First-principles data

With ωB97X-D3(BJ), we obtain for the gas-phase protolysis HfI4 + (CH3)2NNH2 → Hf(CH3N(CH3)NH)I3 + HI an entropy of the singlet transition state for step 2 of 2 relative to the separated reactants at 298 K and 1 bar of -166.8 J/(mol K) and a zero-point energy contribution to the transition-state enthalpy relative to the separated reactants (singlet pathway, step 2 of 2) of -12.9 kJ mol⁻¹. Calculations on the gas-phase protolysis Sc(Me-amd)Cp2 + HCl → ScCp2Cl + HMe-amd (HMe-amd: N,N'-dimethylacetamidine, Me-amd: N,N'-dimethylacetamidinate) with ωB97X-D3(BJ) yield an entropy of the singlet transition state for step 2 of 2 relative to the separated reactants at 298 K and 1 bar of -186.1 J/(mol K) and a zero-point energy contribution to the transition-state enthalpy relative to the separated reactants (singlet pathway, step 2 of 2) of 19.2 kJ mol⁻¹.